Calculated properties

HSE predicts that monoclinic TlNa2K3Cl6 (space group C2/m, no. 12) has a calculated band gap of 4.99 eV.

r²SCAN gives rhombohedral Al12TaMg16 (space group R3m, no. 160) a calculated band gap of 0.00 eV.

HSE gives trigonal Cu2YLaO4 (space group P-3m1, no. 164) a calculated band gap of 3.87 eV.

HSE gives orthorhombic Sr7SiN6 (space group Pbcn, no. 60) a calculated band gap of 2.20 eV.